First-principles data

crystal  symmetry  system  functional  remark  result
H/Ge(111) at a coverage of one H on every top-layer Ge atom  -  etch step (*Ge)3GeH + HF(g) + H2O(g) → (*Ge)2GeHF + *GeH + H2O(g) (HF breaking the Ge-Ge back bond, with H2O as the proton's relay), supercell cross-section 1.25 nm²  HSE06-D3(BJ)//r2SCAN+rVV10  its k-points omit Γ, so the gap may be too wide  lowest unoccupied energy level of the slab relative to vacuum after the reaction step and removal of any gaseous product -3.24 eV
Ti(N(CH3)2)4 adsorbed on Al-terminated γ-TiAl(110)  -  -  detailed balance with unit sticking on rev-vdW-DF2  this method missed its lab check on binding energies  log10 of the rate constant for desorption in s⁻¹ at 200 °C 6.8; log10 of the rate constant for desorption in s⁻¹ at 300 °C 9.5; log10 of the rate constant for desorption in s⁻¹ at 400 °C 11.3
5-layer stack of BN in Ab Bc Ca Bc Ca stacking  -  anion positions in capital letters, lowest atomic plane first  rev-vdW-DF2 with spin-orbit coupling  not checked against measurements  M-point conduction-band minimum (CBM) measured from the upper-surface vacuum level -1.631 eV; layer 1 character of the conduction-band minimum (bottom layer = 1) 6 %; layer 2 character of the conduction-band minimum (bottom layer = 1) 20 %; layer 3 character of the conduction-band minimum (bottom layer = 1) 52 %; layer 4 character of the conduction-band minimum (bottom layer = 1) 17 %; layer 5 character of the conduction-band minimum (bottom layer = 1) 5 %
electron-induced heterolytic cleavage SiHFCl → SiHCl⁺ + F⁻ in the gas phase  -  -  CCSD(T)//ωB97X-D3(BJ)  not checked against measurements  thermodynamic threshold (T = 0 K) 10.93 eV
the reaction AlH3(N(CH3)3)* → AlH3* + N(CH3)3* on Ir(111) precovered with 11.6 Al per nm²  -  1.03 nm² cell  rev-vdW-DF2  this method missed its lab check on clean surfaces' barriers; the surface itself rearranges; an adsorbed state may be short-lived; the barrier may be too high, as the path starts above the reactants' lowest state; the saddle has no imaginary mode on a rigid slab; the search may have missed a lower arrangement of the layer  reaction barrier measured from the adsorbed reactant 0.42 eV
surface reaction BHN(CH3)2_ads → N(CH3)2_ads + BH_ads over W(110)  -  -  RPBE//rev-vdW-DF2  -  reaction barrier measured from the adsorbed reactant 1.26 eV
*CH2CO → *CH2C + *O over Ru(10-11)  -  -  harmonic transition-state theory on RPBE//rev-vdW-DF2  -  log10 k_fwd (s⁻¹) at 200 °C 4.7; log10 k_fwd (s⁻¹) at 300 °C 6.2; log10 k_fwd (s⁻¹) at 400 °C 7.3; log10 of the reverse reaction rate per site in s⁻¹ at unit coverages and 300 °C -2.1; log10 of the reactive sticking coefficient at 300 °C -0.1
solid Ti(C8H13O3)2(OiPr)2 (C8H13O3 has SMILES CC([O-])=CC(=O)OC(C)(C)C)  -  hypothetical molecular solid isotypic with the zirconium analogue, ordered approximant of a disordered crystal, C2/c, Z(primitive) = 2  rev-vdW-DF2  this method missed its lab check on differences between like compounds; this functional's sublimation energies depend on the pseudopotentials  ΔE_sub (static, no vibrations) 129.8 kJ/mol; ΔH_sub(298 K) estimated as ΔE_static − 2RT 124.9 kJ/mol; negative of the intermolecular lattice energy 150.5 kJ/mol; energy change upon gas-phase geometry optimization of a molecule extracted from the crystal -20.7 kJ/mol
PtSi  Pnma  free-standing 0.64 nm diameter [100] nanowire, 12 atoms per repeat, as Pt6Si6  r²SCAN  partly reconstructed from the ideal cut  broadened density of states at the Fermi level (EF in the band gap) 0.0039 states/(eV atom)
single gas-phase pair of neutral Sc and Hg atoms  -  lowest electronic state found, head-on collision, vs. center-of-mass energy  scalar-relativistic LDA  not checked against measurements  distance of closest approach r0 at E = 1000 eV 0.641 Å; distance of closest approach r0 at E = 3000 eV 0.4541 Å
amorphous In-Ga-Zn-O (In:Ga:Zn = 1:1:2)  -  O atom (bonded to 1 In and 2 Ga; 2.85 Å from the defect) at interstitial H (charge +1; as a hydroxyl; nearest metals Ga at 2.3 Å, Zn at 2.4 Å, Ga at 2.7 Å, Zn at 2.9 Å and Ga at 3.6 Å)  r²SCAN  such values missed their lab check; a learned potential made the glass  NQCC C_Q for ¹⁷O 5.96 MHz; electric field gradient asymmetry parameter 0.17
periclase (MgO)  -  Rh atom occupying a Mg lattice site, defect charge of +1  HSE06  -  diagonal element of the isotropic on-site force-constant matrix of Rh 33.5 eV/Å²